DFT results

GdIrCl6 (C2, monoclinic) by r²SCAN+rVV10 → local magnetic moment on Gd 6.93 μB
MoFeCo6 (P4/mmm, tetragonal) by r2SCAN → local magnetic moment on Mo -0.44 μB, local magnetic moment on Fe 3.05 μB
RbLi4Ag3F12 (Im-3, cubic) by r2SCAN → local magnetic moment on Ag 0.37 μB, local magnetic moment on F 0.07 μB
SrAg2BiF8 (P-1, triclinic) by r2SCAN → local magnetic moment on Ag 0.33 μB
Na3Np3HfS8 (R-3m, rhombohedral) by r2SCAN → local magnetic moment on Np 3.63 μB, local magnetic moment on Hf 0.05 μB
Ti2VNi9 (P4/mmm) by r2SCAN → local magnetic moment on V 1.10 μB
NiIrCl6 (P-31c, trigonal) by r²SCAN+U+rVV10 → local magnetic moment on Ni 1.64 μB, local magnetic moment on Ir -0.45 μB
NaCeScCl6 (C2/c, monoclinic) by r²SCAN+U → local magnetic moment on Ce 1.21 μB, local magnetic moment on Sc 0.42 μB
Ni2FeAl (I4/mmm, tetragonal) by r2SCAN → local magnetic moment on Ni 0.52 μB, local magnetic moment on Fe 3.08 μB, local magnetic moment on Al -0.03 μB
Ba2Ag2F7 (C2/m, monoclinic) by r2SCAN → local magnetic moment on Ag 0.31 μB
Ni5Rh4Ir (C2/m, monoclinic) by r2SCAN → local magnetic moment on Ir 0.51 μB
CaYIr6B4 (Pmmm, orthorhombic) by r2SCAN → local magnetic moment on Y 0.11 μB